First-principles data

GeSe₂S (Pna2₁) by r2SCAN -> E_f -0.24 eV/atom
germanium(II) selenide (R-3m) by r2SCAN+D4 -> net magnetic moment μ 0.00 μB/atom